Simulation summary

Within HSE06 on r2SCAN geometries, an H atom (neighbours Ga at 1.65 Å (which has 4 O), In at 2.09 Å (5 O); nearest O at 2.52 and 2.52 Å) at an O vacancy holding one H (charge -1; as H on metal; the missing O was bonded to 3 In and 1 Ga; nearest metals Ga at 2.0 Å, Ga at 2.2 Å, In at 2.3 Å, In at 2.3 Å and In at 2.9 Å) in am-InGaZnO<sub>4</sub> (remark: such values missed their lab check, which had only other elements; a learned potential made the glass; metals trap two of the electrons, and in HSE06 such forms are almost never as stable as charge +1; includes a lasting rearrangement of the glass) is found to have a C_Q(²H) of 0.074 MHz and an EFG asymmetry parameter η of 0.09.